Simulation summary

Pd atom dissolved interstitially in amorphous Ru$_{80}$P$_{20}$, largest-void insertion with ionic relaxation, mean of the per-site values / r2SCAN meta-GGA (remark: a learned potential made the glass) / Bader partial charge of palladium at rest, not at the saddle point: -0.19 e / Pd Bader volume at the local minimum: 14.2 Å3 / magnetic moment of Pd at rest (not at a saddle point): 0 μB / nearest-neighbor distance of Pd in the relaxed structure: 2.34 angstrom
amorphous InGaZnO$_{4}$ (a-InGaZnO$_{4}$), In atom (with a share of the trapped electrons; neighbours O at 2.16, 2.24, 2.25 and 2.54 Å; nearest metal In at 2.90 Å; 1.76 Å from the defect) at an O vacancy holding one H (charge -1; as H on metal; the missing O was bonded to 2 In and 1 Zn; nearest metals In at 1.8 Å, In at 1.9 Å, Zn at 2.2 Å, Ga at 2.8 Å and Ga at 3.0 Å) / r2SCAN meta-GGA (remark: such values missed their lab check, which had only other elements; a learned potential made the glass; the structure isn't a minimum in HSE06; it may ionize in a larger cell; metals trap two of the electrons, and in HSE06 such forms are almost never as stable as charge +1) / nuclear quadrupole interaction constant C_Q(¹¹⁵In): 200 MHz / asymmetry parameter of the nuclear quadrupole interaction: 0.47
heavily phosphorus-doped Si$_{3}$Ge (P-4m2, doping concentration 3.8 × 10²⁰ cm⁻³, 1.04% of the Si sublattice), ordered alloy, neutral-dopant supercell, site adjacent to 4 Si atoms, cell held at the pristine r2SCAN lattice, -42m point symmetry at the site, spin-orbit coupling omitted / HSE06 on r²SCAN geometries (remark: this method missed its lab check; another form is close in energy, and other methods may prefer it; the sampled k-points may miss some valleys) / optical mass m$_{opt}$ with the donors replaced by host atoms and jellium at the same free-electron count: 0.419 m₀ / unscreened plasma frequency of the undoped host with the same number of electrons in a jellium background: 1.11 eV
amorphous SiO2 with 4.1 OH per nm², band of the antisymmetric Si-C stretch of CH3 bonded to Si (mixed with the skeletal bend at Si bonded to two C and two O; rock of CH3 bonded to Si; one mode per cell) at the reacting site after the step O-H* + SiMe3(OMe) → O-SiMe2(OMe)* + CH4, 1.5 nm² cell / GGA-PBEsol (remark: not checked against measurements; one small patch, and a learned potential made the glass; the product may have lower forms) / infrared intensity per cell for polarization perpendicular to the surface: 0.1 km/mol
cubic yttrium sesquioxide in Ia$\bar{3}$, no. 206, $\mathrm{Zr_{Y}}$, Y sublattice position coordinated by 6 O atoms, mean separation 2.28 Å, total spin magnetization 1 μB (charge state 0), 0 μB (charge state -1), metastable state of the -1 defect / HISS / mass-weighted structural difference ΔQ = (Σ m$_{i}$ ΔR_i²)^½ between charge states 0 and -1: 3.99 amu^½ Å / largest shift in atomic position between the relaxed 0 and -1 charge states: 0.26 angstrom
outward diffusive transport of Si at the mixed Al–Ru termination of RuAl(110), θ = 1.3 Si atoms nm⁻², segregation from the preferred site 2.15–4.3 Å deep to the preferred surface site / RPBE on rescaled rev-vdW-DF2 geometries (remark: not checked against measurements; metastable, as a structure with a displaced host atom lies over 1 eV lower; the saddle leads to a state with a displaced host atom; not the effective barrier, as the route passes a lower minimum that would trap the atom) / E$_{TS}$ − E$_{IS}$ without zero-point energy: 0.10 eV
gallium mononitride, $\mathrm{Ge_{Ga}}$–$\mathrm{N_{i}}$ pair, spin state with total moment 1 μB for defect charge +1 and 0 μB for defect charge 0 / HISS (remark: such values missed their lab check) / structural relaxation energy of the q = +1 state from the atomic positions of the q = 0 state: 0.85 eV / S (q = +1, from the q = 0 geometry): 18 / effective phonon energy at charge +1, +1/0 configuration coordinate: 42 meV / structural relaxation energy of the q = 0 state from the atomic positions of the q = +1 state: 0.74 eV / S (q = 0, from the q = +1 geometry): 17 / effective phonon energy at charge 0, +1/0 configuration coordinate: 39 meV
O vacancy in amorphous In–Ga–Zn–O with a cation ratio In:Ga:Zn of 10:1:1, averaged over 3 sites whose O site has 3 In and 1 Zn neighbours, Fermi energy at the CBM, μ taken from ½O$_{2}$ / HSE06 hybrid DFT (remark: a learned potential made the glass; not checked against measurements) / energy required to form the defect in charge state +2: 1.32 eV
adsorbate-free Cu(100) surface, ordered monolayer of the phosphonic acid C11H23O3P (R-PO(OH)2 → RPO3H* + ½ H2, R = undec-10-enyl), 4.51 × 10¹⁴ molecules/cm², 2 per cell / rev-vdW-DF2 (remark: this kind of calculation missed its lab check; such tilts were far too large) / average angle between the molecular tails and the surface normal: 37.5 degrees
fluorinated α-Al$_{2}$O$_{3}$(0001) with 10.2×10¹⁴ F/cm², ligand transfer F* + BCl3 → Cl* + BFCl2, which hands Cl to a top Al atom (originally bonded to 2 O and 2 F; already with 2 Cl in place of as many F), surface area of 1.37 nm² per cell / rev-vdW-DF2//r²SCAN+rVV10 (remark: not checked against measurements; the ligand ends on another atom; the starting surface has a lower form) / ΔE$_{rxn}$ (separated reactants → separated products): -0.35 eV
hydroxylated ($\bar{1}$11)-oriented monoclinic HfO$_{2}$ surface with 2.3 × 10¹⁴ terminal and 2.3 × 10¹⁴ bridging OH per cm², band of the symmetric Mo-O stretch of O bonded to Hf and Mo (one mode per cell) at the reacting site after the step O-MoO2Cl* + H2O → O-MoO2(OH)* + HCl (earlier: MoO2Cl2 binds at O-H and loses Cl as HCl), in-plane cell area of 1.3 nm² / r²SCAN+rVV10 (remark: such values missed their lab check in r2SCAN+rVV10; the product may have lower forms) / harmonic normal-mode frequency: 879 cm⁻¹ / harmonic frequency ω of the deuterated analog (D for H): 879 cm⁻¹
the aqueous cleavage of the Sc-O bond of ScF2(H2O)-OSc(OH)2(H2O) (a cluster model of Sc2O3) by HF2⁻, 3 further explicit waters, etchant at 1 mol/L, a path on which the metal first binds the new group / ωB97M-V/SMD//B3LYP-D4 (remark: this method missed its lab check; the change with temperature is unreliable; the metal has fewer neighbors than in many solids, so may react far more easily than its film; the metal may hold too few waters; ωB97M-V's barriers on metals are below measured ones; forms with a further bridge, which can be much lower, were left out) / overall free-energy barrier ΔG‡ (80 °C, largest climb from the reactants or any earlier minimum): 39.5 kJ/mol / base-10 logarithm of the per-bond Eyring rate in s⁻¹ at 80 °C and an etchant concentration of 1 mol L⁻¹: 7.0